First-principles data

1. amorphous indium zinc oxide with an atomic In:Zn ratio of 1:2, O atom (bonded to 2 In and 2 Zn; 2.63 Å from the defect) at an O vacancy holding two H (charge 0; as two H on metals; the missing O was bonded to 2 In and 2 Zn; nearest metals Zn at 1.9 Å, In at 2.4 Å, Zn at 2.6 Å, In at 2.8 Å and Zn at 3.0 Å): DFT-r2SCAN (remark: such values missed their lab check; a learned potential made the glass) quadrupole coupling C_Q of ¹⁷O -2.12 MHz, field-gradient asymmetry η 0.05
2. amorphous 2:1:3 indium-gallium-zinc oxide, O atom (bonded to 1 Ga and 2 Zn; to 1 In, 1 Ga and 2 Zn without the defect; 3.07 Å from the defect) at two interstitial H from a split H2 (charge 0; as one H on metal and a hydroxyl; the metals nearest to either H are Zn at 1.7 Å, Zn at 1.8 Å, Zn at 2.2 Å, In at 2.6 Å and In at 2.8 Å): HSE06 on r2SCAN geometries (remark: such values missed their lab check; a learned potential made the glass) quadrupole coupling C_Q of ¹⁷O 2.02 MHz
3. low-density a-InGaZnO4 (ρ = 5.24 g/cm³), O atom (bonded to 1 In, 1 Ga and 1 Zn; 2.90 Å from the defect) at an O vacancy holding two H (charge 0; as two H on metals; the missing O was bonded to 1 In, 1 Ga and 1 Zn; nearest metals Ga at 1.7 Å, Zn at 2.0 Å, In at 2.6 Å, Zn at 3.0 Å and In at 3.6 Å): LAK on r2SCAN geometries (remark: such values missed their lab check; a learned potential made the glass; includes a lasting rearrangement of the glass) quadrupole coupling C_Q of ¹⁷O 4.95 MHz
4. amorphous gallium zinc oxide with an atomic Ga:Zn ratio of 1:1, O atom (bonded to 1 Ga and 3 Zn; 2.92 Å from the defect) at an O vacancy with one H 2.2 Å away (charge -1; as H on metal; the missing O was bonded to 1 Ga and 3 Zn; the metals nearest to the vacant site are Ga at 1.5 Å, Zn at 1.7 Å, Zn at 1.8 Å, Zn at 2.0 Å and Ga at 3.3 Å): HSE06 on r2SCAN geometries (remark: such values missed their lab check; a learned potential made the glass; metals trap two of the electrons) quadrupole coupling C_Q of ¹⁷O 2.24 MHz